Calculated properties

Calculations on the zinc–calcium complex (ZnAl–CaAl) in alpha-Al₂O₃ (R3̄c, no. 167) (charge -1, spin 1/2, about C1 symmetry, nucleus: O with 2 Al at 1.84 to 1.90 Å, 1 Zn at 2.04 Å and 1 Ca at 2.12 Å, 2.2 Å from the atom with the most spin) with HSE yield an oxygen-17 hyperfine interaction tensor eigenvalue closest to zero of 0.39 MHz, an intermediate-magnitude principal value of the ¹⁷O hyperfine tensor of -0.56 MHz, a largest-magnitude principal value of the ¹⁷O hyperfine tensor of -211 MHz and a core-polarisation term of the isotropic ¹⁷O HFCC of 58.8 MHz.